(010)-oriented rhombohedral Cd₄HgSe₂Te₃ surface in R3m, 4.5 Å thick; PBEsol+D3(BJ) (remark: doubtful: it includes the strain energy of another functional's geometry); surface energy 0.4 J/m2